Simulation summary

With r²SCAN, we obtain for Mn4NiAl5 (space group P4/mmm) (-1% biaxial strain in the (100) plane) a volume of 13 Å³ per atom.